Simulation summary

[hybrid DFT (HSE06)] β-silicon nitride, C–P defect pair (CN–PSi), charge -1, spin 1/2, on the N site with 3 Si at a mean 1.74 Å, about Cs symmetry, nucleus: N with 2 Si at 1.68 to 1.71 Å and 1 P at 1.82 Å, 1.82 Å from the atom with the most spin, mean of 2 alike (remark: this charge is never the stable one): isotropic ¹⁴N hyperfine coupling a = 97.7 MHz, axial ¹⁴N hyperfine coupling b (A∥ = a + 2b) = 5.95 MHz, quadrupole coupling eQVzz/h of ¹⁴N = -2.49 MHz, field-gradient asymmetry η = 0.51, net spin on the atom (in its Voronoi cell) = 0.159 electrons, net s spin on the atom (in its PAW sphere) = 0.031 electrons